Calculated properties

TaTe2 [P63/mmc] by LDA => DOS near EF (about ±0.4 eV) 0.579 states/eV per atom